{"formula": "TiSi2", "sg": "Cmcm", "case": "(100) surface, C49 structure, axes a < c < b, 15.9 Å slab, relaxed in the 1×1 cell, a cut that shares one atomic plane's atoms between the two sides, with 1 Ti and 1 Si per cell outermost on one side and 1 Ti and 3 Si per cell on the other, on the side cut with 1 Ti and 1 Si per cell outermost, for the outermost Si atom", "xc": "r2SCAN meta-GGA", "remark": "r2SCAN probably overstates the clean faces' magnetism", "out-of-plane displacement Δz from the bulk site (positive outward) [Å]": -0.07, "in-plane displacement from the bulk position [Å]": 0.00, "partial charge from Bader analysis [e]": -0.62, "shortest Si-Si interatomic distance [Å]": 2.429, "site-resolved magnetic moment [Bohr magnetons]": 0.01}
{"formula": "W", "sg": "Im-3m", "case": "[01-1] step (for a miscut toward (111)) on the (211) surface, 13-fold coordinated W atom (neighbors within 3.28 Å) on the stepped (433) surface with 6.4 Å wide terraces and unreconstructed single-layer steps", "xc": "DFT (PBEsol)", "outward displacement from the bulk position normal to the vicinal surface [Å]": 0.12, "average bond length change relative to bulk [%]": -0.6, "occupied d-band center relative to the Fermi level [eV]": -2.80}
{"formula": "Co", "sg": "Fm-3m", "case": "close-packed B-type step (triangular microfacet) on the (111) surface, stepped (553) face without reconstruction, monolayer steps, 9.2 Å terrace width, mean of the 9-coordinate Co atoms counting bonds up to 2.94 Å", "xc": "DFT (PBEsol)", "outward displacement from the bulk position normal to the vicinal surface [Å]": -0.04, "average bond length change relative to bulk [%]": -1.0, "occupied d-band center relative to the Fermi level [eV]": -2.09, "site-resolved magnetic moment [Bohr magnetons]": 1.71}